Compound	Symmetry	Case	Theory	Result
Nb₈V	I4/mmm	-	r2SCAN	average DOS within approximately ±0.4 eV of the Fermi level 1.384 states/eV per atom
Ba₂Au₄Ga₃Sn	C222	-	r2SCAN	average DOS within approximately ±0.4 eV of the Fermi level 0.451 states/eV per atom
Sr2CaAg2	P4/mbm	-	vdW-DF-cx	average DOS within approximately ±0.4 eV of the Fermi level 0.629 states/eV per atom
Zr₂Co₁₂P₇	P6̄	Se_P (site 1 of 3), on 1 of 14 sublattice sites	PBEsol	average DOS within approximately ±0.4 eV of the Fermi level 0.766 states/eV per atom; net spin magnetic moment per cell 7.31 μB; highest spin magnetic moment among all atomic sites 0.520 μB
A15 Nb₃Pt	Pm3̄n	Zn_Nb, on 1 of 24 sublattice sites	r2SCAN	average DOS within approximately ±0.4 eV of the Fermi level 0.911 states/eV per atom
Zr₃IrRhAuZn₃	P3	Al_Zn, on 1 of 9 sublattice sites	r2SCAN	average DOS within approximately ±0.4 eV of the Fermi level 0.570 states/eV per atom
Y₆GeP₂Se₃	P1̄	P_Se⁰ (site 2 of 2), 36-site supercell	HSE12	average DOS within approximately ±0.4 eV of the Fermi level 0.215 states/eV per atom
Pd₁₃In₃	Amm2	V_Pd⁰ (site 4 of 7), 32-site supercell	r2SCAN	average DOS within approximately ±0.4 eV of the Fermi level 0.749 states/eV per atom